Computed values

Q: What does r2SCAN+rVV10 give for FeScSe3 in Cmc2_1, orthorhombic?
A: The calculated bandgap is 1.09 eV.

Q: What does a learned potential, quasi-harmonic to first order, on a structure that the potential relaxed and DFT didn't give for Cu3Au-type Ir3Zr?
A: The MLIP-predicted CLTE at T = 300 K, averaged over the three axes is 6.6 10⁻⁶/K, the average coefficient of linear thermal expansion between 300 and 1000 K from a machine-learned interatomic potential is 6.8 10⁻⁶/K, the mean Grüneisen constant at 300 K using a machine-learned force field is 2.18, the MLIP-predicted isochoric thermal pressure coefficient at 300 K is 5.65 MPa/K, the lattice thermal expansion coefficient (1/a)(da/dT) at 300 K with an ML potential is 6.6 10⁻⁶/K and the linear thermal expansion coefficient along the b axis at 300 K from a machine-learned potential is 6.6 10⁻⁶/K.

Task: estimate the r2SCAN meta-GGA result for Ni3SiV2 in P6_3/mmc, hexagonal.
Answer: G 121 GPa and modulus of elasticity in tension 306 GPa

Q: What does the RPA on formation and cohesion (on r2SCAN's orbitals) give for calcium fluoride (CaF2) in Fm-3m, cubic?
A: The formation energy in the random phase approximation is -4.19 eV/atom and the cohesive energy E_coh from ACFDT-RPA is 5.20 eV/atom.
Measurements on CaF2 (Fm-3m) find a formation enthalpy of -1226.4 kJ/mol, or -4.2369 eV/atom (fluorite, 298 K) and a cohesive energy of 5.36 eV per atom (heats of formation).

Q: What does r2SCAN+U give for O2SbTi in C2/c, monoclinic?
A: The E_form is -2.42 eV/atom.

Q: What does HSE06 hybrid DFT give for As2Ca2CdI2Mg in P3m1, trigonal?
A: The E_form is -1.23 eV/atom.

Q: What does r2SCAN meta-GGA give for Ba4O12Ta3Ti in Im-3m, cubic?
A: The bulk modulus is 170 GPa.

Task: estimate the r2SCAN meta-GGA result for Pb2Ni3O9 in I23.
Answer: calculated bandgap 0.00 eV

Q: What does r2SCAN meta-GGA give for Sc5MgSi in Pbcm (remark: the magnetic order is undecided)?
A: The highest magnetic moment on any atom is 0.08 μB, the spontaneous magnetization is 0.05 T, the absolute DOS spin polarization at EF is 35 % and the energy by which FM order is favored over the best competing order is 1 meV per magnetic atom.

Q: What does r2SCAN meta-GGA give for CaAg3 in Cmcm?
A: The atomic volume is 21.5 A^3/atom.

Q: What does AFQMC on cohesion (against r2SCAN) give for Ag3Cl2F in I4/mmm?
A: The change in cohesive energy on going from DFT to auxiliary-field QMC is 0.03 eV/atom.

Task: estimate the r2SCAN meta-GGA result for Mn2Fe3Co7Ga2 in R-3m.
Answer: atomic volume 11.4 A^3/atom

Q: What does r2SCAN meta-GGA give for GaN4Sc3 in Pmn2_1, orthorhombic?
A: The density ρ is 4.70 g cm⁻³ and the atomization energy per atom is 5.99 eV/atom.

Q: What does r2SCAN meta-GGA give for B4Fe2W in Immm, orthorhombic?
A: The density ρ is 9.61 g cm⁻³, the formation energy with respect to competing phases is 58 meV/atom, the atomization energy per atom is 6.25 eV/atom and the density of states at the Fermi level is 0.30 per eV per atom.

Task: estimate the r2SCAN meta-GGA result for IrMn2Si in I-4m2, tetragonal.
Answer: atomic volume 13.2 A^3/atom

Q: What does r2SCAN+DMFT at 600 K with a fixed double counting, paramagnetic give for Nb2V10Au3Hg in Pmmm (double counting: fixed, bands: r2scan, kelvin: 600)?
A: The paramagnetic DMFT band gap is 0.0 eV, the maximum persistent local moment μ_loc (one Cartesian component, paramagnetic DMFT) is 0.62 μB and the maximum root-mean-square z component of the instantaneous local moment in DMFT is 2.01 μB.

Q: What does r2SCAN+U give for MnO(OH)·H2O in P1?
A: The atomic volume is 7.8 A^3/atom.

Q: What does r2SCAN+rVV10 give for CuPrSe3Sr in Pnma, orthorhombic?
A: The G is 28 GPa and the modulus of elasticity in tension is 71 GPa.

Q: What does r2SCAN+U give for CaFeRuO4 in Pmc21?
A: The atomic volume is 10.8 A^3/atom.

Task: estimate the r2SCAN+U result for NaMo2O4 in C2/c.
Answer: atomic volume 13.2 A^3/atom

Task: estimate the r2SCAN+rVV10 result for As2Ti5 in P2_1/m, monoclinic.
Answer: net spin moment 0.00 μ_B/atom

Q: What does r2SCAN+rVV10 give for As4CrMg5 in P-3m1, trigonal (remark: the magnetic order is undecided)?
A: The net spin moment is 0.40 μ_B/atom.

Q: What does HSE06 hybrid DFT give for Cu5FeO13Sc6 in P-6m2, hexagonal?
A: The calculated bandgap is 2.10 eV.

Q: What does r2SCAN meta-GGA give for B4In3 in P-3m1, trigonal?
A: The density ρ is 5.74 g cm⁻³, the formation energy with respect to competing phases is 91 meV/atom, the atomization energy per atom is 4.47 eV/atom and the density of states at the Fermi level is 0.18 per eV per atom.